Calculated properties

r2SCAN+rVV10 on rescaled rev-vdW-DF2 geometries gives a single tantalum atom substituted into the titanium lattice 4.5 Å beneath the (0001) face (remark: the same calculation in rev-vdW-DF2 missed its lab check on pure metals; magnetic, but relaxed without spin) a substitution energy (Ta taken from solid Ta, Ti returned to solid Ti) of 0.32 eV.
rev-vdW-DF2 predicts that the Ga_Co defect 3.0 Å beneath the Co/Si-terminated (100) surface of CoSi (remark: this method missed its lab check on pure metals; the clean slab may be magnetic; metastable, as a structure with a displaced host atom lies lower) has a substitution energy (Ga taken from gaseous GaH3 minus 3/2 H2, Co returned to ferromagnetic solid Co) of 0.56 eV.
BEEF-vdW on rescaled rev-vdW-DF2 geometries predicts that P in place of one Al atom in the top plane of the Al-terminated Al3Ti(110) surface (remark: the same calculation in rev-vdW-DF2 missed its lab check on pure metals) has a substitution energy (P taken from gaseous PH3 minus 3/2 H2, Al returned to solid Al) of -1.08 eV and a segregation energy (from the like site 5.4 Å deep, negative if this site is favored) of -0.69 eV.
BEEF-vdW on rescaled rev-vdW-DF2 geometries gives the Sb_Rh defect 4.3 Å beneath the Al/Rh-terminated (110) surface of RhAl (remark: the same calculation in rev-vdW-DF2 missed its lab check on pure metals) a substitution energy (Sb taken from gaseous SbH3 minus 3/2 H2, Rh returned to solid Rh) of 3.64 eV.
r2SCAN+rVV10 on rescaled rev-vdW-DF2 geometries predicts that Sn in place of one Ru atom 4.6 Å below the Ru(10-10) surface (remark: the same calculation in rev-vdW-DF2 missed its lab check on pure metals) has a substitution energy (Sn taken from solid α-Sn, Ru returned to solid Ru) of 0.75 eV.
rev-vdW-DF2 gives the W_Co defect 3.8 Å beneath the Si-terminated (111) surface of CoSi<sub>2</sub> (off-site relaxation of W) (remark: this method missed its lab check on pure metals; the thin clean slab is slightly more stable with its upper planes slid) a substitution energy (W taken from solid W, Co returned to ferromagnetic solid Co) of 2.64 eV.
BEEF-vdW on rescaled rev-vdW-DF2 geometries gives the As_Ni defect 0.1 Å beneath the Ni/Si-terminated (010) surface of NiSi (off-site relaxation of As, indices for a cell with b < a < c) (remark: the same calculation in rev-vdW-DF2 missed its lab check on pure metals) a substitution energy (As taken from gaseous AsH3 minus 3/2 H2, Ni returned to ferromagnetic solid Ni) of -0.45 eV and a segregation energy (from the like site 5.0 Å deep, negative if this site is favored) of -3.20 eV.
RPBE on rescaled rev-vdW-DF2 geometries gives the In_Al defect 4.2 Å beneath the Al/Ni-terminated (110) surface of NiAl (remark: the same calculation in rev-vdW-DF2 missed its lab check on pure metals) a substitution energy (In taken from gaseous InH3 minus 3/2 H2, Al returned to solid Al) of -0.13 eV.
r2SCAN+rVV10 on rescaled rev-vdW-DF2 geometries gives one Ga atom filling a single Mo vacancy 5.0 Å beneath the Si-terminated (112) facet of tetragonal-phase MoSi<sub>2</sub> (remark: the same calculation in rev-vdW-DF2 missed its lab check on pure metals) a substitution energy (Ga taken from gaseous GaH3 minus 3/2 H2, Mo returned to solid Mo) of 2.54 eV.
r2SCAN+rVV10 on rescaled rev-vdW-DF2 geometries predicts that the Ta_Pt defect 1.0 Å beneath the Si-terminated (011) surface of PtSi (unit cell with b < a < c) (remark: the same calculation in rev-vdW-DF2 missed its lab check on pure metals) has a substitution energy (Ta taken from solid Ta, Pt returned to solid Pt) of 1.60 eV and a segregation energy (from the like site 4.0 Å deep, negative if this site is favored) of 0.42 eV.
BEEF-vdW on rescaled rev-vdW-DF2 geometries gives B in place of one Mo atom 2.3 Å below the stepped Mo(321) surface (B relaxes off the site) (remark: the same calculation in rev-vdW-DF2 missed its lab check on pure metals) a substitution energy (B taken from gaseous BH3 minus 3/2 H2, Mo returned to solid Mo) of 0.03 eV and a segregation energy (from the like site 4.0 Å deep, negative if this site is favored) of -1.10 eV.
r2SCAN+rVV10 on rescaled rev-vdW-DF2 geometries predicts that I in place of one Si atom 0.6 Å below the Si-terminated C54-TiSi2(111) surface (axes a < b < c, I relaxes off the site) (remark: the same calculation in rev-vdW-DF2 missed its lab check on pure metals; the clean surface is partly reconstructed) has a substitution energy (I taken from gaseous HI minus ½ H2, Si returned to solid Si) of -0.85 eV and a segregation energy (from the like site 4.4 Å deep, negative if this site is favored) of -3.65 eV.
RPBE on rescaled rev-vdW-DF2 geometries predicts that As substituting for one Rh atom 4.5 Å beneath the stepped Rh(211) surface (remark: the same calculation in rev-vdW-DF2 missed its lab check on pure metals) has a substitution energy (As taken from gaseous AsH3 minus 3/2 H2, Rh returned to solid Rh) of -0.30 eV.
rev-vdW-DF2 predicts that substitutional Ag at a top-layer Al site of the Al/Ir-terminated IrAl(110) surface (remark: this method missed its lab check on pure metals) has a substitution energy (Ag taken from solid Ag, Al returned to solid Al) of 2.20 eV and a segregation energy (from the like site 4.4 Å deep, negative if this site is favored) of -1.13 eV.
BEEF-vdW on rescaled rev-vdW-DF2 geometries predicts that Ta in place of one W atom 4.6 Å below the W(100) surface (remark: the same calculation in rev-vdW-DF2 missed its lab check on pure metals) has a substitution energy (Ta taken from solid Ta, W returned to solid W) of -0.27 eV.
rev-vdW-DF2 predicts that Cu in place of one Ta atom 4.6 Å below the Ta(110) surface (remark: this method missed its lab check on pure metals) has a substitution energy (Cu taken from solid Cu, Ta returned to solid Ta) of 0.61 eV.